First-principles data

## hydroxylated α-Al2O3(0001), with 5.1 terminal OH and 5.1 bridging OH per nm², N atom (bonded to 2 H and C, and to Al of the surface; donating an H bond to O) of intact adsorbed aniline, coverage 0.73 per nm²
r2SCAN+rVV10 results
remark: at best metastable, as a reacted form is lower; a bond of the surface opens
shortest bond length N-H: 1.02 Å
longest bond length N-H: 1.03 Å
bond length N-C: 1.45 Å
bond length N-Al (to the surface): 2.03 Å
hydrogen-bond length from H to its acceptor (donated to O): 2.20 Å
height above the adsorbate-free surface's top heavy atom: 0.0 Å